First-principles data

Task: estimate the r2SCAN+rVV10 result for Tl2CO3 (space group C2/m).
Answer: hole density of states mass 3.4 m_e, effective density of valence states at 300 K 1.5e+20 per cm³ and distance to the next valence band 0.09 eV

Q: What does r2SCAN+rVV10 give for Mn2IrS6 (space group P-1)?
A: The hole density of states mass is 1.4 m_e, the effective density of valence states at 300 K is 4e+19 per cm³ and the distance to the next valence band of its spin is 0.07 eV.

Q: What does r2SCAN+rVV10 give for TbTmS2Cl2 (space group Pmm2)?
A: The hole density of states mass is 2.0 m_e, the effective density of valence states at 300 K is 6.9e+19 per cm³ and the distance to the next valence band is 0.02 eV.

Q: What does r2SCAN+rVV10 give for indium selenobromide (InSeBr) (space group C2/m)?
A: The hole density of states mass is 3.9 m_e, the effective density of valence states at 300 K is 2e+20 per cm³ and the distance to the next valence band is 0.54 eV.

Task: estimate the r2SCAN+rVV10 result for NH4CuPO4·H2O (space group P2_1/c).
Answer: hole density of states mass 12 m_e, effective density of valence states at 300 K 1.1e+21 per cm³, distance to the next valence band of its spin 0.01 eV and distance to the valence top of the other spin 0.03 eV

Task: estimate the r2SCAN+rVV10 result for GeVSe3 (space group P-1).
Answer: hole density of states mass 11 m_e, effective density of valence states at 300 K 9e+20 per cm³ and distance to the next valence band of its spin 0.01 eV

Task: estimate the r2SCAN+rVV10 result for LuSeCl (space group Pmmn).
Answer: hole density of states mass 1.4 m_e, effective density of valence states at 300 K 4.1e+19 per cm³ and distance to the next valence band 0.30 eV

Task: estimate the r2SCAN+rVV10 result for LiAsO2 (space group P21/c).
Answer: hole density of states mass 6.5 m_e, effective density of valence states at 300 K 4.1e+20 per cm³ and distance to the next valence band 0.01 eV

Q: What does r2SCAN+rVV10 give for TlCl4 (space group C2/m)?
A: The hole density of states mass is 10 m_e, the effective density of valence states at 300 K is 7.9e+20 per cm³ and the distance to the next valence band is 0.03 eV.

Q: What does r2SCAN+rVV10 give for ordered Sn0.5Ge0.5S (space group Pmn2_1)?
A: The hole density of states mass is 0.93 m_e, the effective density of valence states at 300 K is 2.2e+19 per cm³ and the distance to the next valence band is 0.11 eV.

Q: What does r2SCAN+rVV10 give for Li2Pd(OH)6·2H2O (space group P21/c)?
A: The hole density of states mass is 12 m_e, the effective density of valence states at 300 K is 9.9e+20 per cm³ and the distance to the next valence band is 0.00 eV.

Q: What does HSE give for brezinaite (Cr3S4) (space group C2/m)?
A: The hole density of states mass is 0.80 m_e and the effective density of valence states at 300 K is 1.8e+19 per cm³.

Task: estimate the r2SCAN+U+rVV10 result for PuTiCl6 (space group C2/m).
Answer: hole density of states mass 16 m_e, effective density of valence states at 300 K 1.6e+21 per cm³, distance to the next valence band of its spin 0.18 eV and distance to the valence top of the other spin 2.23 eV

Task: estimate the r2SCAN+rVV10 result for KS2F9 (space group P-1).
Answer: hole density of states mass 8.9 m_e, effective density of valence states at 300 K 6.7e+20 per cm³ and distance to the next valence band 0.02 eV

Q: What does r2SCAN+rVV10 give for thorium triselenide (ThSe3) (space group P2_1/m)?
A: The hole density of states mass is 6.3 m_e, the effective density of valence states at 300 K is 4e+20 per cm³ and the distance to the next valence band is 0.01 eV.

Task: estimate the r2SCAN+rVV10 result for AgAsS3 (space group Pnma).
Answer: hole density of states mass 2.1 m_e, effective density of valence states at 300 K 7.4e+19 per cm³ and distance to the next valence band 0.03 eV

Task: estimate the r2SCAN+rVV10 result for C16H16Ag2F6N2O6S4 (space group P-1).
Answer: hole density of states mass 6.2 m_e, effective density of valence states at 300 K 3.9e+20 per cm³ and distance to the next valence band 0.57 eV

Q: What does r2SCAN+rVV10 give for YSI (space group Pmmn)?
A: The hole density of states mass is 1.8 m_e, the effective density of valence states at 300 K is 6.1e+19 per cm³ and the distance to the next valence band is 0.00 eV.

Q: What does r2SCAN+rVV10 give for Bi2IrS4Br (space group C2/m)?
A: The hole density of states mass is 0.56 m_e, the effective density of valence states at 300 K is 1.1e+19 per cm³ and the distance to the next valence band is 0.78 eV.

Q: What does r2SCAN+rVV10 give for UAsSe4 (space group P2/m)?
A: The hole density of states mass is 2.4 m_e, the effective density of valence states at 300 K is 9.1e+19 per cm³ and the distance to the next valence band of its spin is 0.07 eV.

Task: estimate the r2SCAN+rVV10 result for Sr(H2S)(SH)2 (space group Pmc2_1).
Answer: hole density of states mass 9.9 m_e, effective density of valence states at 300 K 7.8e+20 per cm³ and distance to the next valence band 0.00 eV

Q: What does r2SCAN+rVV10 give for TbBiI6 (space group C2)?
A: The hole density of states mass is 4.5 m_e, the effective density of valence states at 300 K is 2.4e+20 per cm³ and the distance to the next valence band is 0.02 eV.

Task: estimate the r2SCAN+rVV10 result for molybdenum dioxydibromide (MoO2Br2) (space group Cc).
Answer: hole density of states mass 4.6 m_e, effective density of valence states at 300 K 2.5e+20 per cm³ and distance to the next valence band 0.02 eV

Q: What does r2SCAN+rVV10 give for NaInGe2Cl8 (space group P-1)?
A: The hole density of states mass is 3.7 m_e, the effective density of valence states at 300 K is 1.8e+20 per cm³ and the distance to the next valence band is 0.07 eV.